PbCaSr2O (space group P4/mmm)
functional: hybrid DFT (HSE06)
remark: doubtful: it includes the strain energy of another functional's geometry
mixing energy relative to Sr3PbO and Ca3PbO in the Pm-3m structure: 15.52 meV atom⁻¹